Simulation summary

Q: What does DFT (r2SCAN) give for an O atom (bonded to 2 In, 1 Ga and 1 Zn; 3.82 Å from the defect) at interstitial H (charge -1; as a hydroxyl; nearest metals Ga at 2.3 Å, Ga at 2.4 Å, In at 2.7 Å, In at 2.8 Å and In at 3.0 Å) in amorphous 2:3:1 indium-gallium-zinc oxide (remark: not checked against measurements; a learned potential made the glass; metals trap two of the electrons, and in HSE06 such forms are almost never as stable as charge +1; includes a lasting rearrangement of the glass; without the cell's charged background, about 0.2 eV higher per unit of positive charge; with the core hole its sign may differ)?
A: The initial-state chemical shift of the O 1s binding energy from its mean in the defect-free film is 0.22 eV and the O 1s BE shift (initial state only, same atom, defective minus pristine) is 0.31 eV.